Task: estimate the LDA result for ordered Al0.5In1.5Se5 in P1 (remark: doubtful: it includes the strain energy of another functional's geometry).
Answer: enthalpy of mixing ΔH_mix from the Cc end members In2Se5 and Al2Se5 6.301 meV/atom

Q: What does HSE06 give for the V_F^0 defect in CoBaF6 in R-3m (32-atom supercell) (remark: doubtful)?
A: The computed largest E_g near the Fermi energy is 1.281 eV.

Q: What does r2SCAN give for the Mn_V defect in FeWV2 in Fm-3m (1 out of 16) (remark: doubtful: the cells may be in different spin or electronic states, so their differences needn't come from the stated change)?
A: The ΔE_sub is -1.4 eV.

Q: What does r2SCAN give for BaCaLa in P4/nmm?
A: The DOS within ~0.2 eV of E_F is 1.318 states/eV per atom.

Q: What does PBEsol give for Ba2MgAs2 in Cmc21?
A: The computed E_g (direct) is 0.936 eV.

Task: estimate the LDA+U result for the Cl_O defect (2-fold site) in V3SrO7 in Pmmn (doped with 7.14% chlorine).
Answer: total magnetization of the cell 7 μB and largest single-site spin moment (m_max) 1.877 μB

Q: What does r2SCAN+D3(BJ) give for a sheet of In3GaSe3S in Pm (2 layers)?
A: The mean distance to the closest neighbouring atom is 2.534 angstrom, the height difference Δz between the highest and lowest atoms is 13.78 angstrom and the average interlayer distance d is 8.324 angstrom.

Q: What does SG4 give for a neutral Se vacancy (next to 3 Mo) in NbMoS2Se2 in Imm2 (24-atom cell)?
A: The DOS within ~0.4 eV of E_F is 0.498 states/eV per atom.